DFT results

stannite Cu$_{2}$HgGeS$_{4}$ (+2% [100] uniaxial strain) was studied in MVS, where its computed E$_{g}$^dir equals 0.837 eV. As measured, unstrained Cu2HgGeS4 (high-temperature orthorhombic, Pmn21) has a band gap of 1.6 eV.